First-principles data

[LAK] MgO (P42/mnm), +1% uniaxial strain along [001]: calculated smallest direct gap = 4.240 eV; vs experimental value: unstrained MgO (Fm-3m): band gap 7.7 eV (approximate)
[HSE06@PBE] W3MoS7Se (P3m1): calculated smallest direct gap = 2.001 eV